First-principles data

Task: estimate the r2SCAN result for PbFCl-type lanthanum fluoride selenide [P4/nmm].
Answer: electrons per atom (filled shells, La 5d) 1.4, band centre from the valence band top (filled shells, La 5d) -3.36 eV, electrons per atom (filled shells, La 4f) 0.2, band centre from the valence band top (filled shells, La 4f) -2.14 eV, electrons per atom (filled shells, Se 4p) 4.6 and band centre from the valence band top (filled shells, Se 4p) -1.46 eV

Task: estimate the r2SCAN result for Pt₂Pd₈Ir [C2/m].
Answer: electrons per atom (filled shells, Ir 5d) 7.8, band centre from the Fermi level (filled shells, Ir 5d) -2.91 eV, electrons per atom (filled shells, Pd 4d) 9.2, band centre from the Fermi level (filled shells, Pd 4d) -2.82 eV, electrons per atom (filled shells, Pt 5d) 8.9 and band centre from the Fermi level (filled shells, Pt 5d) -3.05 eV

Q: What does r2SCAN+U give for TaNpTlO₆ [Imma]?
A: The mean Bader charge (Tl) is 0.87 e, the mean Bader charge (Np) is 2.91 e, the mean Bader charge (Ta) is 3.07 e and the mean Bader charge (O) is -1.14 e.

Task: estimate the r2SCAN result for Ni₃Co₃V₂ [Pmmm].
Answer: colour CIELAB (L*) 86, colour CIELAB (a*) 1, colour CIELAB (b*) -1 and colour CIELAB (C*) 1

Task: estimate the r2SCAN result for PdNi₂P [Cmcm].
Answer: theoretical band gap 0.00 eV

Q: What does r2SCAN give for EuIrSi3 [I4mm]?
A: The net magnetic moment is 0.00 μB/atom.

Q: What does HSE06 give for AcGdO₃ [Pnma]?
A: The theoretical least direct gap is 5.65 eV and the theoretical band gap with spin-orbit coupling is 5.52 eV.

Task: estimate the r2SCAN result for Sc₄SiC₂Bi [P6̄m2].
Answer: shear modulus 64.2 GPa, Young's modulus 159 GPa, Poisson ratio 0.24, density 5.19 g/cm³, hydrostatic bulk modulus 103 GPa and universal anisotropy index 0.08